* CaLiOCl (P63mc): r2SCAN nearest neighbours (Li–O) 1.79 Å, nearest neighbours (Ca–O) 2.23 Å, nearest neighbours (Li–Cl) 2.43 Å
* Au5Cr (C2/m): r2SCAN formation energy 0.0 eV/atom
* LaSrN2 (C2/m): r2SCAN electrons per atom (filled shells, La 5d) 1.8, band centre from the Fermi level (filled shells, La 5d) -2.40 eV, electrons per atom (filled shells, La 4f) 0.2, band centre from the Fermi level (filled shells, La 4f) -2.07 eV, electrons per atom (filled shells, N 2p) 4.0, band centre from the Fermi level (filled shells, N 2p) -3.26 eV
* Fe2Mn2Ti2GeSi (P-4m2): r2SCAN mean interband ε2 from 800 to 2500 nm 27